Calculated properties

In₇GaAs₄Bi₄ (space group No. 6), uniaxial [010] strain of +1%, laterally clamped by r2SCAN => calculated band gap 0.00 eV
HfTiMn₃Ge₄ (space group No. 42) by PBEsol+DMFT => largest lasting moment of a d shell in the paramagnet 1.893 μB, largest instantaneous moment of a d shell 2.578 μB
Tl₂MgFCl₃ (space group No. 71) by HSE06 => volume 24.9 Å³/atom
cubic barium metaplumbate by SevenNet-l3i5 (machine-learned potential) => formation energy -1.68 eV/atom